Formula & Symmetry & Method & Logarithmic volume derivative of the magnetic moment & Bulk modulus [GPa] \\
\hline
Cu2Fe3TiP6O24 & P1 & r2SCAN+U & -0.08 & 125 \\